Relaxed structures from a DFT study of an adlayer of C2H5 on Al/Cu-terminated η2-CuAl(001) (axes b < c < a)

They can include metastable forms and reference structures, such as a clean host or a free molecule. Learned potentials proposed many of the starting structures, and made any amorphous part.

A slab (Al60C14Cu55H35), relaxed in rev-vdW-DF2 with the first 80 atoms held:
164
Lattice="11.861 0 0 -5.7262 10.3872 0 0 0 30" pbc="T T F"
Al 3.222 1.439 6
Cu 5.719 1.651 6.026
Al -0.295 3.516 6
Cu 2.202 3.728 6.026
Al 8.048 5.594 6
Cu -1.315 5.806 6.026
Al 4.531 7.671 6
Cu 7.028 7.883 6.026
Al 1.013 9.749 6
Cu 3.511 9.961 6.026
Al 8.217 1.863 6.053
Al 4.699 3.94 6.053
Al 1.182 6.018 6.053
Al -2.335 8.095 6.053
Al 6.008 10.173 6.053
Cu 1.074 1.818 7.314
Cu 9.417 3.895 7.314
Cu 5.9 5.973 7.314
Cu 2.382 8.05 7.314
Cu -1.135 10.128 7.314
Cu 10.333 1.429 7.399
Cu 6.815 3.507 7.399
Cu 3.298 5.584 7.399
Cu -0.219 7.662 7.399
Cu -3.737 9.739 7.399
Al 5.745 1.694 8.638
Al 2.228 3.772 8.638
Al -1.29 5.849 8.638
Al 7.054 7.926 8.638
Al 3.536 10.004 8.638
Al 2.954 0.985 8.86
Al -0.563 3.063 8.86
Al 7.78 5.14 8.86
Al 4.263 7.217 8.86
Al 0.745 9.295 8.86
Al 0.163 0.276 9.083
Al 8.507 2.353 9.083
Al 4.989 4.431 9.083
Al 1.472 6.508 9.083
Al -2.046 8.586 9.083
Cu 7.436 0.541 10.321
Cu 3.919 2.618 10.321
Cu 0.401 4.696 10.321
Cu -3.116 6.773 10.321
Cu 5.227 8.851 10.321
Cu 4.834 0.152 10.406
Cu 1.317 2.229 10.406
Cu -2.201 4.307 10.406
Cu 6.143 6.384 10.406
Cu 2.625 8.462 10.406
Al 9.552 0.107 11.668
Cu 0.189 0.319 11.694
Al 2.686 0.531 11.72
Al 6.035 2.185 11.668
Cu 8.532 2.397 11.694
Al -0.832 2.608 11.72
Al 2.517 4.262 11.668
Cu 5.015 4.474 11.694
Al 7.512 4.686 11.72
Al -1 6.34 11.668
Cu 1.497 6.551 11.694
Al 3.995 6.763 11.72
Al -4.518 8.417 11.668
Cu -2.02 8.629 11.694
Al 0.477 8.841 11.72
Cu 7.404 0.486 12.982
Cu 3.886 2.564 12.982
Cu 0.369 4.641 12.982
Cu -3.148 6.718 12.982
Cu 5.195 8.796 12.982
Cu 4.802 0.097 13.067
Cu 1.284 2.175 13.067
Cu -2.233 4.252 13.067
Cu 6.111 6.33 13.067
Cu 2.593 8.407 13.067
Al 0.214 0.362 14.305
Al 8.557 2.44 14.305
Al 5.04 4.517 14.305
Al 1.523 6.595 14.305
Al -1.995 8.672 14.305
Al 2.933 0.983 14.639
Al 5.734 1.673 14.644
Al 2.228 3.787 14.637
Al -1.26 5.895 14.614
Al 7.062 7.945 14.628
Al -0.559 3.103 14.675
Al 7.808 5.16 14.671
Al 4.273 7.208 14.651
Al 0.736 9.281 14.656
Al 3.537 9.974 14.658
Cu 10.293 1.293 15.994
Cu 6.726 3.382 16.006
Cu 7.721 1.007 16.129
Cu 4.193 3.109 16.142
Cu 3.142 5.507 16.06
Cu -0.303 7.537 16.12
Cu -3.746 9.562 16.075
Cu 0.652 5.163 16.193
Cu -2.846 7.214 16.172
Cu 5.54 9.323 16.2
Al 0.722 1.043 17.044
Cu 3.227 1.101 17.032
Al 8.994 3.136 17.012
Al 5.391 5.278 17.011
Cu -0.397 3.205 17.13
Cu 7.848 5.312 17.109
Cu 4.22 7.504 17.068
Cu 0.877 9.481 17.076
Al 5.676 1.478 17.642
Al 2.106 3.512 17.631
Al -1.46 5.579 17.635
Al 1.75 7.144 17.645
Al 6.854 7.657 17.64
Al -1.645 9.163 17.607
Al 3.404 9.851 17.659
H -0.444 1.172 19.3
C 9.491 0.167 19.51
H 3.612 2.911 19.505
C 2.777 3.63 19.517
H 7.222 3.733 19.451
H 8.929 1.113 19.609
C 6.064 1.872 19.578
H 3.245 4.62 19.64
C -1.463 5.529 19.645
C 1.866 6.885 19.632
C 6.925 7.463 19.647
C -1.924 9.189 19.596
H -3.876 10.199 19.644
H 3.223 0.899 19.798
H 6.9 1.199 19.835
H -0.846 3.429 19.814
H 5.134 6.21 19.829
H 7.641 6.636 19.803
H 2.958 6.835 19.783
H 5.818 9.86 19.81
C 10.942 0.385 19.919
H 9.264 3.67 19.93
H 5.522 3.971 19.864
H 1.489 5.892 19.913
C 6.382 3.3 20.019
H -0.525 5.973 20.006
H -2.275 6.173 20.017
H -2.232 8.205 19.978
H -0.919 9.377 20.007
H 5.2 1.489 20.148
H -4.497 8.339 20.142
H 1.342 8.972 20.131
C -2.869 10.287 20.08
C -1.623 4.111 20.2
H 4.854 7.915 20.215
H 3.286 9.847 20.211
C 5.59 7.1 20.297
H 1.333 2.358 20.572
C 1.269 7.954 20.551
C 1.858 3.318 20.699
H 0.203 7.77 20.739
H 1.089 4.09 20.841
H 11.044 0.724 20.966
H 6.645 3.358 21.09
H -2.987 10.287 21.179
H -1.554 4.086 21.302
H 5.706 6.867 21.37
H 1.772 7.972 21.534
H 2.429 3.252 21.642

A slab (Al60C16Cu55H40), relaxed in rev-vdW-DF2 with the first 80 atoms held:
171
Lattice="11.861 0 0 -5.7262 10.3872 0 0 0 30" pbc="T T F"
Al 3.222 1.439 6
Cu 5.719 1.651 6.026
Al -0.295 3.516 6
Cu 2.202 3.728 6.026
Al 8.048 5.594 6
Cu -1.315 5.806 6.026
Al 4.531 7.671 6
Cu 7.028 7.883 6.026
Al 1.013 9.749 6
Cu 3.511 9.961 6.026
Al 8.217 1.863 6.053
Al 4.699 3.94 6.053
Al 1.182 6.018 6.053
Al -2.335 8.095 6.053
Al 6.008 10.173 6.053
Cu 1.074 1.818 7.314
Cu 9.417 3.895 7.314
Cu 5.9 5.973 7.314
Cu 2.382 8.05 7.314
Cu -1.135 10.128 7.314
Cu 10.333 1.429 7.399
Cu 6.815 3.507 7.399
Cu 3.298 5.584 7.399
Cu -0.219 7.662 7.399
Cu -3.737 9.739 7.399
Al 5.745 1.694 8.638
Al 2.228 3.772 8.638
Al -1.29 5.849 8.638
Al 7.054 7.926 8.638
Al 3.536 10.004 8.638
Al 2.954 0.985 8.86
Al -0.563 3.063 8.86
Al 7.78 5.14 8.86
Al 4.263 7.217 8.86
Al 0.745 9.295 8.86
Al 0.163 0.276 9.083
Al 8.507 2.353 9.083
Al 4.989 4.431 9.083
Al 1.472 6.508 9.083
Al -2.046 8.586 9.083
Cu 7.436 0.541 10.321
Cu 3.919 2.618 10.321
Cu 0.401 4.696 10.321
Cu -3.116 6.773 10.321
Cu 5.227 8.851 10.321
Cu 4.834 0.152 10.406
Cu 1.317 2.229 10.406
Cu -2.201 4.307 10.406
Cu 6.143 6.384 10.406
Cu 2.625 8.462 10.406
Al 9.552 0.107 11.668
Cu 0.189 0.319 11.694
Al 2.686 0.531 11.72
Al 6.035 2.185 11.668
Cu 8.532 2.397 11.694
Al -0.832 2.608 11.72
Al 2.517 4.262 11.668
Cu 5.015 4.474 11.694
Al 7.512 4.686 11.72
Al -1 6.34 11.668
Cu 1.497 6.551 11.694
Al 3.995 6.763 11.72
Al -4.518 8.417 11.668
Cu -2.02 8.629 11.694
Al 0.477 8.841 11.72
Cu 7.404 0.486 12.982
Cu 3.886 2.564 12.982
Cu 0.369 4.641 12.982
Cu -3.148 6.718 12.982
Cu 5.195 8.796 12.982
Cu 4.802 0.097 13.067
Cu 1.284 2.175 13.067
Cu -2.233 4.252 13.067
Cu 6.111 6.33 13.067
Cu 2.593 8.407 13.067
Al 0.214 0.362 14.305
Al 8.557 2.44 14.305
Al 5.04 4.517 14.305
Al 1.523 6.595 14.305
Al -1.995 8.672 14.305
Al 5.739 1.703 14.616
Al 2.238 3.801 14.62
Al -1.268 5.881 14.606
Al 4.272 7.18 14.638
Al 7.067 7.942 14.613
Al 0.711 9.284 14.636
Al 3.521 9.971 14.642
Al 2.941 1.007 14.659
Al -0.543 3.092 14.689
Al 7.809 5.138 14.662
Cu 10.265 1.284 16.022
Cu 6.665 3.404 16.031
Cu -3.736 9.565 16.04
Cu 7.714 0.997 16.102
Cu 3.18 5.457 16.097
Cu -2.854 7.206 16.138
Cu -0.304 7.518 16.09
Cu 5.504 9.303 16.114
Cu 4.163 3.079 16.154
Cu 0.64 5.13 16.181
Al 0.702 1.055 17.007
Al 8.914 3.147 17.01
Cu 4.196 7.476 17.028
Cu 0.996 9.394 17.024
Cu 3.211 1.052 17.077
Cu 7.681 5.378 17.069
Cu -0.489 3.221 17.16
Al 5.668 1.432 17.562
Al 2.07 3.46 17.626
Al 5.246 5.052 17.61
Al -1.529 5.538 17.591
Al 6.78 7.658 17.566
Al -1.556 9.174 17.623
Al 1.769 7.057 17.653
Al 3.444 9.811 17.654
H 8.361 2.176 19.097
H -5.028 9.547 19.197
H 8.522 5.429 19.31
C -4.679 8.507 19.338
H -3.58 8.569 19.288
H 7.385 3.643 19.391
C 6.24 1.794 19.455
H 3.68 5.451 19.51
C 4.779 5.463 19.529
C -2.263 5.669 19.473
H 5.032 6.542 19.492
C 1.137 6.62 19.508
H 0.081 6.93 19.461
C 2.37 3.279 19.613
H 1.104 5.522 19.564
C -1.244 9.16 19.632
C 3.583 10.058 19.636
H 10.364 1.597 19.712
C 7.51 2.591 19.682
H 3.396 2.884 19.7
H -0.146 9.311 19.654
H 1.317 1.366 19.807
H -2.278 6.713 19.811
H 3.711 0.812 19.912
H 6.337 0.798 19.918
H 2.548 10.287 19.945
H 5.399 2.28 19.969
H 3.773 9.035 20.008
H 2.38 4.245 20.132
H -1.391 8.184 20.112
H -1.67 3.699 20.223
H 11.307 0.229 20.298
C 10.294 0.649 20.269
C 1.381 2.348 20.305
H 0.368 2.774 20.312
C -1.932 10.248 20.46
C -1.703 4.748 20.555
H 7.852 2.576 20.732
C 6.775 7.995 20.715
H -2.954 9.956 20.735
H -0.678 5.034 20.834
C 1.758 7.197 20.782
H 1.652 8.29 20.826
C 5.282 4.895 20.854
H 6.38 4.857 20.91
H 2.832 6.97 20.866
H 7.138 6.973 20.892
H 5.683 7.989 20.858
H 4.906 3.878 21.034
H 10.022 0.9 21.309
H 4.341 0.073 21.395
H 1.666 2.151 21.354
H -2.317 4.778 21.472
H -4.664 8.63 21.516
H 4.94 5.515 21.701
H 1.268 6.79 21.684

A slab (Al60C16Cu55H40), relaxed in rev-vdW-DF2 with the first 80 atoms held:
171
Lattice="11.861 0 0 -5.7262 10.3872 0 0 0 30" pbc="T T F"
Al 3.222 1.439 6
Cu 5.719 1.651 6.026
Al -0.295 3.516 6
Cu 2.202 3.728 6.026
Al 8.048 5.594 6
Cu -1.315 5.806 6.026
Al 4.531 7.671 6
Cu 7.028 7.883 6.026
Al 1.013 9.749 6
Cu 3.511 9.961 6.026
Al 8.217 1.863 6.053
Al 4.699 3.94 6.053
Al 1.182 6.018 6.053
Al -2.335 8.095 6.053
Al 6.008 10.173 6.053
Cu 1.074 1.818 7.314
Cu 9.417 3.895 7.314
Cu 5.9 5.973 7.314
Cu 2.382 8.05 7.314
Cu -1.135 10.128 7.314
Cu 10.333 1.429 7.399
Cu 6.815 3.507 7.399
Cu 3.298 5.584 7.399
Cu -0.219 7.662 7.399
Cu -3.737 9.739 7.399
Al 5.745 1.694 8.638
Al 2.228 3.772 8.638
Al -1.29 5.849 8.638
Al 7.054 7.926 8.638
Al 3.536 10.004 8.638
Al 2.954 0.985 8.86
Al -0.563 3.063 8.86
Al 7.78 5.14 8.86
Al 4.263 7.217 8.86
Al 0.745 9.295 8.86
Al 0.163 0.276 9.083
Al 8.507 2.353 9.083
Al 4.989 4.431 9.083
Al 1.472 6.508 9.083
Al -2.046 8.586 9.083
Cu 7.436 0.541 10.321
Cu 3.919 2.618 10.321
Cu 0.401 4.696 10.321
Cu -3.116 6.773 10.321
Cu 5.227 8.851 10.321
Cu 4.834 0.152 10.406
Cu 1.317 2.229 10.406
Cu -2.201 4.307 10.406
Cu 6.143 6.384 10.406
Cu 2.625 8.462 10.406
Al 9.552 0.107 11.668
Cu 0.189 0.319 11.694
Al 2.686 0.531 11.72
Al 6.035 2.185 11.668
Cu 8.532 2.397 11.694
Al -0.832 2.608 11.72
Al 2.517 4.262 11.668
Cu 5.015 4.474 11.694
Al 7.512 4.686 11.72
Al -1 6.34 11.668
Cu 1.497 6.551 11.694
Al 3.995 6.763 11.72
Al -4.518 8.417 11.668
Cu -2.02 8.629 11.694
Al 0.477 8.841 11.72
Cu 7.404 0.486 12.982
Cu 3.886 2.564 12.982
Cu 0.369 4.641 12.982
Cu -3.148 6.718 12.982
Cu 5.195 8.796 12.982
Cu 4.802 0.097 13.067
Cu 1.284 2.175 13.067
Cu -2.233 4.252 13.067
Cu 6.111 6.33 13.067
Cu 2.593 8.407 13.067
Al 0.214 0.362 14.305
Al 8.557 2.44 14.305
Al 5.04 4.517 14.305
Al 1.523 6.595 14.305
Al -1.995 8.672 14.305
Al 5.756 1.714 14.602
Al 2.253 3.805 14.603
Al -1.275 5.882 14.618
Al 4.262 7.183 14.639
Al 7.068 7.91 14.627
Al 3.515 9.979 14.628
Al 2.943 1.01 14.661
Al -0.553 3.091 14.676
Al 7.795 5.136 14.661
Al 0.714 9.295 14.656
Cu 10.247 1.283 16.005
Cu -3.752 9.56 16.012
Cu 7.704 0.989 16.108
Cu 4.167 3.055 16.139
Cu 6.663 3.411 16.051
Cu 3.198 5.441 16.109
Cu -0.275 7.506 16.108
Cu 5.494 9.285 16.078
Cu 0.656 5.122 16.153
Cu -2.827 7.218 16.183
Al 0.667 1.006 17.013
Al 8.908 3.147 17.036
Cu 4.286 7.422 17.032
Cu 3.18 1.038 17.071
Cu -0.464 3.18 17.123
Cu 7.757 5.369 17.09
Cu 1.003 9.373 17.063
Al 5.634 1.368 17.534
Al 2.043 3.465 17.566
Al 5.247 5.008 17.636
Al -1.51 5.531 17.585
Al 6.861 7.662 17.59
Al -1.593 9.166 17.613
Al 3.459 9.822 17.648
Al 1.791 7.055 17.667
H 6.017 9.412 19.047
H -4.096 9.369 19.142
H 8.196 2.158 19.163
H 2.907 1.966 19.298
C 6.866 8.749 19.282
C 2.577 3.019 19.449
C 6.117 1.587 19.464
C -1.097 5.407 19.538
H 10.203 1.904 19.619
H 7.129 3.505 19.598
H -0.389 4.562 19.608
C 5.504 5.401 19.613
H 6.612 5.469 19.63
H 5.198 6.465 19.563
C 2.132 6.703 19.618
H 3.233 6.802 19.595
H -2.396 7.867 19.64
C -1.704 8.723 19.573
C 3.721 10.219 19.609
H 3.508 3.564 19.657
H 6.28 0.55 19.811
C 7.325 2.444 19.788
H 1.951 5.635 19.813
H -0.521 6.298 19.815
H -0.707 8.31 19.791
H 8.418 0.007 19.967
H 11.428 0.691 19.979
H 5.223 1.953 19.992
C 10.367 0.939 20.127
H 4.014 9.252 20.058
H 0.675 2.555 20.436
H 9.137 4.201 20.354
H -3.048 5.939 20.398
H -2.928 10.375 20.401
C -2.255 5.182 20.508
H 1.534 8.625 20.523
C 1.63 3.058 20.647
C -2.048 9.76 20.65
C 6.759 8.294 20.734
H 4.51 0.065 20.826
H 7.667 2.344 20.834
C 1.6 7.556 20.776
H 1.39 4.086 20.956
C 5.025 4.839 20.951
H 7.529 7.556 21.003
H 5.783 7.839 20.956
H 5.244 3.769 21.07
H 3.942 4.977 21.088
H 0.598 7.238 21.099
H 10.228 1.114 21.209
H -4.983 9.149 21.422
H 2.077 2.554 21.522
H -1.918 5.217 21.559
H -2.267 9.269 21.614
H 2.255 7.476 21.661
H 5.523 5.364 21.784

A slab (Al60C16Cu55H40), relaxed in rev-vdW-DF2 with the first 80 atoms held:
171
Lattice="11.861 0 0 -5.7262 10.3872 0 0 0 30" pbc="T T F"
Al 3.222 1.439 6
Cu 5.719 1.651 6.026
Al -0.295 3.516 6
Cu 2.202 3.728 6.026
Al 8.048 5.594 6
Cu -1.315 5.806 6.026
Al 4.531 7.671 6
Cu 7.028 7.883 6.026
Al 1.013 9.749 6
Cu 3.511 9.961 6.026
Al 8.217 1.863 6.053
Al 4.699 3.94 6.053
Al 1.182 6.018 6.053
Al -2.335 8.095 6.053
Al 6.008 10.173 6.053
Cu 1.074 1.818 7.314
Cu 9.417 3.895 7.314
Cu 5.9 5.973 7.314
Cu 2.382 8.05 7.314
Cu -1.135 10.128 7.314
Cu 10.333 1.429 7.399
Cu 6.815 3.507 7.399
Cu 3.298 5.584 7.399
Cu -0.219 7.662 7.399
Cu -3.737 9.739 7.399
Al 5.745 1.694 8.638
Al 2.228 3.772 8.638
Al -1.29 5.849 8.638
Al 7.054 7.926 8.638
Al 3.536 10.004 8.638
Al 2.954 0.985 8.86
Al -0.563 3.063 8.86
Al 7.78 5.14 8.86
Al 4.263 7.217 8.86
Al 0.745 9.295 8.86
Al 0.163 0.276 9.083
Al 8.507 2.353 9.083
Al 4.989 4.431 9.083
Al 1.472 6.508 9.083
Al -2.046 8.586 9.083
Cu 7.436 0.541 10.321
Cu 3.919 2.618 10.321
Cu 0.401 4.696 10.321
Cu -3.116 6.773 10.321
Cu 5.227 8.851 10.321
Cu 4.834 0.152 10.406
Cu 1.317 2.229 10.406
Cu -2.201 4.307 10.406
Cu 6.143 6.384 10.406
Cu 2.625 8.462 10.406
Al 9.552 0.107 11.668
Cu 0.189 0.319 11.694
Al 2.686 0.531 11.72
Al 6.035 2.185 11.668
Cu 8.532 2.397 11.694
Al -0.832 2.608 11.72
Al 2.517 4.262 11.668
Cu 5.015 4.474 11.694
Al 7.512 4.686 11.72
Al -1 6.34 11.668
Cu 1.497 6.551 11.694
Al 3.995 6.763 11.72
Al -4.518 8.417 11.668
Cu -2.02 8.629 11.694
Al 0.477 8.841 11.72
Cu 7.404 0.486 12.982
Cu 3.886 2.564 12.982
Cu 0.369 4.641 12.982
Cu -3.148 6.718 12.982
Cu 5.195 8.796 12.982
Cu 4.802 0.097 13.067
Cu 1.284 2.175 13.067
Cu -2.233 4.252 13.067
Cu 6.111 6.33 13.067
Cu 2.593 8.407 13.067
Al 0.214 0.362 14.305
Al 8.557 2.44 14.305
Al 5.04 4.517 14.305
Al 1.523 6.595 14.305
Al -1.995 8.672 14.305
Al 5.754 1.712 14.608
Al 2.253 3.808 14.604
Al -1.272 5.877 14.617
Al 4.26 7.183 14.638
Al 7.066 7.911 14.627
Al 3.513 9.978 14.633
Al 2.943 1.013 14.662
Al -0.553 3.092 14.679
Al 7.795 5.138 14.665
Al 0.714 9.295 14.653
Cu 10.248 1.285 16.009
Cu -3.75 9.561 16.009
Cu 7.704 0.995 16.111
Cu 4.166 3.055 16.143
Cu 6.658 3.417 16.054
Cu 3.2 5.442 16.112
Cu -0.265 7.499 16.097
Cu 5.495 9.29 16.081
Cu 0.656 5.123 16.166
Cu -2.826 7.214 16.169
Al 0.671 1.004 17.015
Al 8.907 3.159 17.019
Cu 4.29 7.426 17.032
Cu 3.189 1.032 17.076
Cu -0.46 3.179 17.125
Cu 7.756 5.379 17.098
Cu 1.018 9.37 17.055
Al 5.64 1.368 17.55
Al 2.047 3.46 17.572
Al 5.246 5.017 17.641
Al -1.516 5.553 17.605
Al 6.869 7.685 17.596
Al -1.567 9.161 17.577
Al 1.795 7.048 17.665
Al 3.464 9.83 17.656
H 6.013 9.421 19.075
H 8.2 2.199 19.178
H -4.098 9.414 19.16
H 2.903 1.964 19.326
C 6.877 8.773 19.293
C 6.13 1.595 19.478
C 2.576 3.021 19.46
H -0.755 4.135 19.461
C -1.105 5.187 19.537
H -2.564 7.839 19.468
C -1.726 8.554 19.481
H 7.11 3.531 19.596
C 5.487 5.425 19.616
H 6.593 5.518 19.636
H 5.157 6.482 19.561
C 2.142 6.764 19.629
H 3.226 6.988 19.624
H -0.826 7.942 19.644
C 3.705 10.21 19.623
H 10.176 1.897 19.658
H 3.508 3.567 19.662
H 6.323 0.559 19.813
C 7.324 2.476 19.799
H 2.084 5.685 19.846
H -0.21 5.754 19.828
H 11.406 0.688 20.021
H 5.231 1.928 20.022
H 2.672 10.379 19.97
H 3.996 9.241 20.069
C 10.341 0.929 20.159
H 8.729 4.811 20.295
H 0.692 2.53 20.462
H 1.358 8.637 20.48
H -2.675 10.292 20.46
C -2.184 5.27 20.616
C -1.891 9.538 20.643
C 1.623 3.085 20.652
C 6.787 8.285 20.737
H 7.665 2.393 20.846
C 1.494 7.579 20.753
H -0.962 10.088 20.842
H 1.333 4.116 20.902
H -2.401 6.313 20.887
C 5.018 4.857 20.955
H 0.503 7.192 21.033
H 7.535 7.511 20.968
H 5.8 7.857 20.967
H 5.246 3.788 21.071
H 3.935 4.985 21.097
H 10.19 1.094 21.241
H -4.912 9.117 21.444
H -1.871 4.751 21.539
H 2.086 2.648 21.553
H -2.161 9.016 21.577
H 2.112 7.559 21.666
H 5.515 5.385 21.787

A slab (Al60C20Cu55H50), relaxed in rev-vdW-DF2 with the first 80 atoms held:
185
Lattice="11.861 0 0 -5.7262 10.3872 0 0 0 30" pbc="T T F"
Al 3.222 1.439 6
Cu 5.719 1.651 6.026
Al -0.295 3.516 6
Cu 2.202 3.728 6.026
Al 8.048 5.594 6
Cu -1.315 5.806 6.026
Al 4.531 7.671 6
Cu 7.028 7.883 6.026
Al 1.013 9.749 6
Cu 3.511 9.961 6.026
Al 8.217 1.863 6.053
Al 4.699 3.94 6.053
Al 1.182 6.018 6.053
Al -2.335 8.095 6.053
Al 6.008 10.173 6.053
Cu 1.074 1.818 7.314
Cu 9.417 3.895 7.314
Cu 5.9 5.973 7.314
Cu 2.382 8.05 7.314
Cu -1.135 10.128 7.314
Cu 10.333 1.429 7.399
Cu 6.815 3.507 7.399
Cu 3.298 5.584 7.399
Cu -0.219 7.662 7.399
Cu -3.737 9.739 7.399
Al 5.745 1.694 8.638
Al 2.228 3.772 8.638
Al -1.29 5.849 8.638
Al 7.054 7.926 8.638
Al 3.536 10.004 8.638
Al 2.954 0.985 8.86
Al -0.563 3.063 8.86
Al 7.78 5.14 8.86
Al 4.263 7.217 8.86
Al 0.745 9.295 8.86
Al 0.163 0.276 9.083
Al 8.507 2.353 9.083
Al 4.989 4.431 9.083
Al 1.472 6.508 9.083
Al -2.046 8.586 9.083
Cu 7.436 0.541 10.321
Cu 3.919 2.618 10.321
Cu 0.401 4.696 10.321
Cu -3.116 6.773 10.321
Cu 5.227 8.851 10.321
Cu 4.834 0.152 10.406
Cu 1.317 2.229 10.406
Cu -2.201 4.307 10.406
Cu 6.143 6.384 10.406
Cu 2.625 8.462 10.406
Al 9.552 0.107 11.668
Cu 0.189 0.319 11.694
Al 2.686 0.531 11.72
Al 6.035 2.185 11.668
Cu 8.532 2.397 11.694
Al -0.832 2.608 11.72
Al 2.517 4.262 11.668
Cu 5.015 4.474 11.694
Al 7.512 4.686 11.72
Al -1 6.34 11.668
Cu 1.497 6.551 11.694
Al 3.995 6.763 11.72
Al -4.518 8.417 11.668
Cu -2.02 8.629 11.694
Al 0.477 8.841 11.72
Cu 7.404 0.486 12.982
Cu 3.886 2.564 12.982
Cu 0.369 4.641 12.982
Cu -3.148 6.718 12.982
Cu 5.195 8.796 12.982
Cu 4.802 0.097 13.067
Cu 1.284 2.175 13.067
Cu -2.233 4.252 13.067
Cu 6.111 6.33 13.067
Cu 2.593 8.407 13.067
Al 0.214 0.362 14.305
Al 8.557 2.44 14.305
Al 5.04 4.517 14.305
Al 1.523 6.595 14.305
Al -1.995 8.672 14.305
Al 5.755 1.692 14.63
Al -0.572 3.049 14.629
Al 2.251 3.791 14.575
Al 7.769 5.124 14.648
Al -1.291 5.857 14.609
Al 4.253 7.198 14.616
Al 7.084 7.93 14.599
Al 0.737 9.286 14.638
Al 3.527 10.021 14.597
Al 2.94 0.993 14.655
Cu 10.232 1.274 16.043
Cu 3.2 5.432 16.038
Cu 4.168 3.045 16.118
Cu 6.723 3.357 16.096
Cu 0.643 5.121 16.095
Cu -0.309 7.511 16.064
Cu 5.5 9.267 16.072
Cu -3.795 9.574 16.072
Cu 7.689 0.973 16.152
Cu -2.83 7.207 16.155
Cu -0.517 3.199 17.013
Cu 4.361 7.343 16.992
Cu 0.847 9.426 17.033
Cu 3.121 1.071 17.061
Cu 7.888 5.264 17.053
Al 0.546 0.861 17.399
Al 2.001 3.494 17.496
Al 5.26 5.019 17.528
Al 1.772 7.076 17.492
Al 6.945 7.623 17.527
Al 3.451 9.664 17.531
Al 8.841 2.839 17.591
Al -1.481 5.563 17.588
Al -1.679 9.173 17.613
Al 5.567 1.457 17.659
H -0.812 7.678 19.349
H 11.049 0.457 19.413
C 0.171 0.942 19.356
H 2.693 2.112 19.366
C 2.521 3.208 19.412
H 3.538 3.623 19.413
H -0.839 3.999 19.356
C -0.845 5.107 19.449
H 0.221 5.378 19.402
H 2.55 5.698 19.422
C 2.309 6.772 19.401
H 3.304 7.256 19.35
H 5.441 7.317 19.368
H -2.556 7.715 19.427
C 6.397 7.871 19.431
H 8.795 0.644 19.489
H 5.652 3.659 19.508
H 8.628 4.222 19.524
C 5.572 4.756 19.494
H 6.624 5.096 19.503
C -1.665 8.368 19.457
H 6.087 8.922 19.465
H 2.093 9.587 19.489
C 3.143 9.934 19.491
H 5.556 0.069 19.581
C 5.875 1.124 19.625
H -0.042 2.003 19.557
H 7.402 3.007 19.596
C 8.489 3.126 19.557
H 6.967 1.066 19.683
H -3.905 10.011 19.929
C 1.147 0.363 20.381
C 1.812 3.56 20.72
H 7.5 6.449 20.694
C 1.622 7.194 20.696
C 7.115 7.479 20.718
H 1.313 8.248 20.687
H 1.775 1.136 20.835
H 10.172 2.462 20.838
H 0.787 3.172 20.776
C 4.907 5.209 20.794
C -1.426 5.479 20.814
H 4.664 6.279 20.814
H 4.08 8.424 20.804
C -1.567 9.045 20.83
C 3.801 9.485 20.796
C 5.353 1.734 20.927
H 4.276 1.951 20.904
C 9.08 2.593 20.864
H 1.746 4.642 20.881
H -2.515 5.35 20.869
H 0.727 6.602 20.901
H -3.902 8.138 20.931
H -2.1 10 20.893
H 3.978 4.67 21.001
H 4.706 10.06 21.025
H 8.644 1.625 21.144
H -1.226 6.522 21.073
H -0.523 9.242 21.105
H 5.874 2.666 21.184
H -5.094 10.245 21.215
H 2.361 3.146 21.586
H -0.985 4.853 21.608
H 5.579 5.019 21.649
H 2.294 7.063 21.562
H 6.433 7.548 21.584
H -1.974 8.398 21.627
H 3.109 9.641 21.642
H 8.855 3.281 21.695
H 5.527 1.04 21.768
